Within r2SCAN, a F dopant on an O site (F_O) in NbO [Pm-3m] (1 in 12) is found to have a substitutional energy of 1.75 eV.